Simulation summary

Cu$_2$MgGeTe$_4$ (I$\bar{4}$2m) by HSE06+D3 => calculated direct gap E$_g$^dir 1.13 eV, calculated fundamental gap including spin–orbit effects 0.79 eV, ρ$_{calc}$ 5.61 g/cm^3, energy relative to competing phases 31 meV per atom
YIr$_4$B$_4$ (P4$_2$/nmc), (001) surface plane by DFT (r2SCAN) (remark: on (001), nearest to Ir and Y) => final-state energy for CH$_4$ dissociation onto adjacent sites (r2SCAN) 0.08 eV
Pb$_{18}$TiGeO$_{22}$ (I4) by HSE06+D3 => ΔH$_f$ -1.21 eV per atom
ordered InAs$_{0.25}$P$_{0.75}$ (Amm2) by r2SCAN+rVV10, with faces that a learned potential relaxed and DFT didn't => 5 nm particle formation energy from slabs optimized with a machine learning potential rather than DFT -0.169 eV per atom
Ca$_4$Al$_2$Si$_2$O$_{11}$ (C2) by DFT (r2SCAN) => ρ$_{calc}$ 3.63 g/cm^3, energy relative to competing phases 35 meV per atom, cohesive energy E$_c$ 6.23 eV per atom
Sr$_3$Ni$_2$In$_3$ (Cmcm) by DFT (r2SCAN) => ΔH$_f$ -0.33 eV per atom
BaMg$_2$Ga$_2$N$_4$ (P4/m) by an estimate of Ce³⁺'s light (r2SCAN+U ΔSCF and a learned potential's force constants) => estimated Stokes shift of the Ce³⁺ emission 0.08 eV, estimated PL linewidth of each Ce(III) doublet component at T = 300 K 114 meV
BaMg$_6$Zn$_2$ (P4/mmm), (112) surface plane by DFT (r2SCAN) (remark: on (112), next to Ba, Mg and Zn) => final-state energy for H$_2$ dissociation onto adjacent sites (r2SCAN) -0.54 eV